Li2NpGe2 (I4/mmm) | r2SCAN meta-GGA | largest atomic moment 3.76 μB | magnetisation 0.00 T | size of the spin polarisation at Fermi level 0.00 % | lead of parallel spins over the best other order -39 meV per magnetic atom
Mo3AsTe3 (P63/m, no. 176) | r²SCAN+rVV10 | largest atomic moment 0.37 μB | magnetisation 0.10 T | size of the spin polarisation at Fermi level 7 % | lead of parallel spins over the best other order 4 meV per magnetic atom